Computed values

Y2CuGeBi [P63/mmc], (11-28) face by the study of adsorption in BEEF-vdW (on RPBE's structures) -> spread of the adsorption energy of H over BEEF-vdW's ensemble 0.12 eV, spread of the adsorption energy of CH3 over BEEF-vdW's ensemble 0.18 eV, spread of the adsorption energy of H less that of CH3 over BEEF-vdW's ensemble 0.08 eV
V5Al2C3 [R-3m], (0001) face by the study of adsorption in BEEF-vdW (on RPBE's structures) -> spread of the adsorption energy of H over BEEF-vdW's ensemble 0.10 eV, spread of the adsorption energy of OH over BEEF-vdW's ensemble 0.31 eV, spread of the adsorption energy of H less that of OH over BEEF-vdW's ensemble 0.24 eV
Sc5Rh4Ge10 [P4/mbm], (110) surface by the study of adsorption in BEEF-vdW (on RPBE's structures) -> spread of the adsorption energy of H over BEEF-vdW's ensemble 0.08 eV, spread of the adsorption energy of CO over BEEF-vdW's ensemble 0.17 eV, spread of the adsorption energy of H less that of CO over BEEF-vdW's ensemble 0.15 eV
Ti3CuO [Cmcm], (130) face by the study of adsorption in BEEF-vdW (on RPBE's structures) -> spread of the adsorption energy of H over BEEF-vdW's ensemble 0.07 eV
MAX-phase Mn2GaC, (10-10) face by the study of adsorption in BEEF-vdW (on RPBE's structures) -> spread of the adsorption energy of H over BEEF-vdW's ensemble 0.06 eV
RuIr5 [Cmmm], (131) face by the study of adsorption in BEEF-vdW (on RPBE's structures) -> spread of the adsorption energy of H over BEEF-vdW's ensemble 0.09 eV, spread of the adsorption energy of S over BEEF-vdW's ensemble 0.22 eV, spread of the adsorption energy of H less that of S over BEEF-vdW's ensemble 0.16 eV
Cu2HgS3 [Imm2], (011) face by the study of adsorption in BEEF-vdW (on RPBE's structures) -> spread of the adsorption energy of H over BEEF-vdW's ensemble 0.23 eV
ScZrPb [P4/nmm], (001) face by the study of adsorption in BEEF-vdW (on RPBE's structures) -> spread of the adsorption energy of H over BEEF-vdW's ensemble 0.10 eV
Cu5Sn7 [I4mm], (101) surface by the study of adsorption in BEEF-vdW (on RPBE's structures) -> spread of the adsorption energy of H over BEEF-vdW's ensemble 0.24 eV
Sc2Hf2N3 [C2/m], (001) face by the study of adsorption in BEEF-vdW (on RPBE's structures) -> spread of the adsorption energy of H over BEEF-vdW's ensemble 0.13 eV
BiCu3S4 [Pmn21], (010) face by the study of adsorption in BEEF-vdW (on RPBE's structures) -> spread of the adsorption energy of H over BEEF-vdW's ensemble 0.13 eV, spread of the adsorption energy of CH3 over BEEF-vdW's ensemble 0.15 eV, spread of the adsorption energy of H less that of CH3 over BEEF-vdW's ensemble 0.05 eV
Nb3Al2N [P4132], (221) face by the study of adsorption in BEEF-vdW (on RPBE's structures) -> spread of the adsorption energy of H over BEEF-vdW's ensemble 0.09 eV